{"formula": "a-Si3N4 with an areal density of 4.3 per nm² for NH2 and 4.3 per nm² for NH", "case": "reaction [C2F3O2]* + MoO2Cl2 → Cl* + [C2F3O2]MoO2Cl at a full inhibitor layer of CF3COOH (bound by CF3COOH + NH2* → C2O2F3* + NH3; 3.4 per nm²), 1.16 nm² cell", "xc": "r²SCAN+rVV10", "remark": "one patch of a glass that a learned potential made; the slab has a lower form", "interatomic distance between the reacting molybdenum and oxygen atoms at the transition state [Å]": 2.37, "interatomic distance between the reacting chlorine and silicon atoms at the transition state [Å]": 2.34, "interatomic distance between the reacting molybdenum and chlorine atoms at the transition state [Å]": 2.42, "interatomic distance between the reacting oxygen and silicon atoms at the transition state [Å]": 2.15}
{"formula": "bromellite (BeO)", "case": "fluorine substituting for oxygen, charge +1, no free-carrier scattering, 1e20 defects/cm³", "xc": "HSE06 (partly with r²SCAN force constants) + T-matrix and Boltzmann transport", "remark": "the same calculation in r2SCAN missed its lab check on dopants that give free carriers; the defect's scattering is probably a little low", "⟨τph-def⁻¹⟩ at 3 THz (IFC perturbation only) [ns⁻¹]": 0.21, "⟨τph-def⁻¹⟩ at 4 THz (IFC perturbation only) [ns⁻¹]": 0.73, "⟨τph-def⁻¹⟩ at 6 THz (IFC perturbation only) [ns⁻¹]": 9.9, "⟨τph-def⁻¹⟩ at 8 THz (IFC perturbation only) [ns⁻¹]": 35, "⟨τph-def⁻¹⟩ at 12 THz (IFC perturbation only) [ns⁻¹]": 54, "⟨τph-def⁻¹⟩ at 16 THz (IFC perturbation only) [ns⁻¹]": 42}
{"formula": "pair of neutral Rb and Pb atoms in vacuum", "case": "lowest electronic state found, positive if the Pb end is positive", "xc": "scalar-relativistic r²SCAN", "dipole moment at a separation of 2.4 Å [D]": -5.07, "dipole moment at a separation of 2.6 Å [D]": -6.59, "dipole moment at a separation of 2.8 Å [D]": -7.65}
{"formula": "hydroxylated monoclinic HfO2(-111) surface (2.3 terminal OH/nm², 2.3 bridging OH/nm²)", "case": "C atom (bonded to H and 2 C; one of 5 alike) of intact adsorbed aniline, coverage 0.76 per nm²", "xc": "PBEsol ΔSCF on r²SCAN+rVV10 geometries", "remark": "its lab check passed, but had no case like this", "C 1s XPS binding energy referred to the vacuum level of the surface before adsorption and calibrated to a single measured peak [eV]": 289.87}
{"formula": "NiAl", "sg": "Pm-3m", "case": "freestanding 0.41-nm-thick (111)-oriented thin film, 5 atomic layers, both faces Al-terminated, 300 K, current along [1-21]", "xc": "r2SCAN", "remark": "not checked against measurements", "ballistic Landauer conductance per unit width at μ − EF = -0.2 eV [G₀/nm]": 6.16, "ballistic Landauer conductance per unit width at μ − EF = -0.1 eV [G₀/nm]": 5.54, "ballistic Landauer conductance per unit width at μ − EF = +0.1 eV [G₀/nm]": 4.12, "ballistic Landauer conductance per unit width at μ − EF = +0.2 eV [G₀/nm]": 3.27}
{"formula": "low-cristobalite SiO2 (101) facet terminated by single silanols at 4.9/nm²", "case": "O atom (in C2H6GaO3; bonded to O and C) of the adsorbed product of the step O-GaMe2* + O3 → O-GaMe(CH2-OOOH)* (earlier: GaMe3 binds at O-H and loses Me as CH4), coverage 0.61 per nm²", "xc": "r²SCAN ΔSCF on r²SCAN+rVV10 geometries", "remark": "not checked against measurements; the product may have lower forms", "O 1s core-level shift with respect to O bound to another O in gaseous O3 [eV]": -2.59, "initial-state term of ΔEB(O 1s) relative to O bonded to O in gaseous O3 [eV]": -1.04, "O 1s binding-energy shift due to final-state effects (relative to O bonded to O in O3 gas) [eV]": -1.55}
{"formula": "monoclinic ZrO2", "case": "vacancy on the oxygen sublattice next to a vacancy on the zirconium sublattice, charge -2, on the O site with 3 Zr at 2.05 to 2.16 Å, atom: O with 2 Zr at 1.94 to 2.02 Å, 2.1 Å from the defect", "xc": "r²SCAN ΔSCF", "remark": "such values missed their lab check", "O 1s core-level shift relative to the same site in the perfect crystal [eV]": -1.22, "ΔEB(O 1s) relative to the perfect-crystal O site average [eV]": -1.44, "initial-state contribution to the O 1s core-level shift relative to the same site in the perfect crystal [eV]": -1.10, "final-state contribution to the O 1s core-level shift relative to the same site in the perfect crystal [eV]": -0.12}
{"formula": "amorphous In-Ga-Zn-O (In:Ga:Zn = 3:1:2)", "case": "O atom (bonded to 2 In and 1 Zn; 3.54 Å from the defect) at an O vacancy (charge 0; the missing O was bonded to 2 In and 2 Zn; nearest metals Zn at 1.7 Å, In at 2.0 Å, Zn at 2.3 Å, In at 2.5 Å and In at 3.2 Å)", "xc": "r2SCAN", "remark": "not checked against measurements; a learned potential made the glass; it may ionize in a larger cell; with the core hole its sign may differ", "initial-state O 1s core-level binding energy shift relative to the O average in the defect-free film [eV]": 0.05, "initial-state O 1s core-level binding energy shift relative to the same atom in the defect-free structure [eV]": 0.16}
{"formula": "nitrogen-on-oxygen substitutional defect in amorphous indium-gallium-zinc oxide (In:Ga:Zn molar ratio of 1:1:4)", "case": "at an O site originally bonded to Zn at 1.91 Å, Zn at 1.95 Å, Zn at 1.96 Å, In at 2.18 Å", "xc": "DD-PBE0", "remark": "a learned potential made the glass; not checked against measurements, and a related check on crystals missed; one site in one model", "reaction energy for filling the oxygen vacancy with ½N2 (charge state 0 → -1, Fermi level at the CBM, negative if favorable) [eV]": 0.45, "reaction energy for filling the oxygen vacancy with ½N2 (charge state +2 → -1, Fermi level at the CBM, negative if favorable) [eV]": -0.60}
{"formula": "Ti5Si3", "sg": "P6_3/mcm", "case": "interstitial zinc diffusion", "xc": "r2SCAN", "Zn magnetic moment in the lowest-energy configuration [μB]": 0.03, "ΔV_rel (ground state) [Å3]": 14.2, "minimum Zn-Ti distance in the ground state [Å]": 2.47, "minimum Zn-Si distance in the ground state [Å]": 3.16}
{"formula": "interstitial O in non-crystalline Ga-Zn oxide of metal ratio Ga:Zn = 2:1", "case": "charge 0, as a peroxide ion, with O bonded to Ga at 1.92 Å, Zn at 1.96 Å, and O bonded to Ga at 1.87 Å", "xc": "r2SCAN", "remark": "a learned potential made the glass; the holes would rather be in the valence band", "d(O–O) [Å]": 1.459, "wavenumber of the highest harmonic normal mode of the defect in a frozen host [cm^-1]": 939, "mean Bader charge on those oxygen atoms [e]": -0.69}
{"formula": "gas-phase reaction InH3(SMe2) → InH3 + Me2S", "xc": "PBE0-D3(BJ)", "initial-state In-S bond length for the ligand that is lost [Å]": 2.721, "total WMBO to the leaving ligand": 0.45, "k_rel (relaxed force constant) of the bond undergoing dissociation [N/m]": 50, "Bader charge of the leaving ligand in the reactant [e]": 0.12, "bond snapping energy (electronic, unrelaxed fragments) [kJ mol⁻¹]": 82}